According to r²SCAN on r²SCAN+rVV10 geometries, a free-standing (101)-cut membrane of rutile-structured TiO₂ (P42/mnm) comprising 7 cationic layers (clean slab) (remark: not checked against measurements; these methods wrongly put other TiO2 phases below rutile) has a total energy minus that of the bulk rutile (P42/mnm) phase of 281.6 meV per cation.